Simulation summary

r²SCAN gives Al2InGaN4 [Cm] an energy of mixing from AlGaN2 and AlInN2 in the P3m1 structure of 4.247 meV/atom.

r²SCAN predicts that monoclinic ordered Al₀.₅In₀.₁₂₅Ga₀.₃₇₅N [No. 8] has an energy of mixing from AlGaN2 and AlInN2 in the P3m1 structure of 10.25 meV/atom.